DFT results

DFT-PBEsol predicts that K2TaNbO6 in Pm (-2.25% biaxial strain in the (001) plane, other dimensions held) has a mean distance to the nearest neighbour of 2.082 Å, a shortest distance from K to its first shell of neighbours of 2.721 Å and a longest distance from K to its first shell of neighbours of 2.872 Å.
rev-vdW-DF2 gives TiSiC2 in P3m1 (remark: doubtful) a hole mass (harmonic mean over directions) of 0.697 m_e.
DFT (LDA) predicts that VNb2Ti2N5 in I4mm has a density of states within about 0.2 eV of the Fermi level of 0.514 states/eV per atom.
rev-vdW-DF2 predicts that h-BN (under biaxial strain of +2% in the (0001) plane, other dimensions fixed) has an electron effective mass of 0.52 m_e.